Formula, Symmetry, Theory, Calculated band gap [eV]
Ir7As5Te2Se9, P1, r2SCAN+rVV10, 0.5
MgSeO4·3H2O, P213, HSE06, 6.2
Zn3TeO4F4, P2/m, DD-r2SCANH with spin-orbit coupling, 4.9
Bi3SbTe6, R-3m, HSE06, 0.8